Calculated properties

Q: What does RPBE on rescaled r2SCAN geometries give for Cl bound to the Ti vacancy in TiAl in P4/mmm (4 Ti and 4 Al neighbouring Cl, after migration of one Al from its own sublattice to that of Ti) (remark: not checked against measurements; run without spin, though r2SCAN would give the crystal moments)?
A: The binding energy of interstitial Cl to the vacancy (positive if they attract, without zero-point energy) is 2.43 eV and the binding energy of interstitial Cl to the vacancy (positive if they attract, with zero-point energy from r2SCAN) is 2.46 eV.